DFT results

When the Ge-N pair (Ge_Y–N_O) in C-type yttrium oxide (charge +1, C1 symmetry, local vibrational mode: the 2nd highest of 4, mainly a stretch of Ge-N) is calculated with r²SCAN, the fraction of the mode's kinetic energy on one O atom 3.03 Å from the defect N atom is 0.26, the proportion of the vibrational mode's kinetic energy localised on the nitrogen of the defect is 0.25, the squared amplitude of the normalized mass-weighted eigenvector on a Ge atom 1.86 Å from the defect N is 0.11, the kinetic energy fraction of the mode localized on an O atom near the defect is 0.04, the fraction of the mode's kinetic energy on one O atom 2.73 Å from the defect N atom is 0.04 and the fraction of the mode's kinetic energy on one O atom 3.01 Å from the defect N atom is 0.03.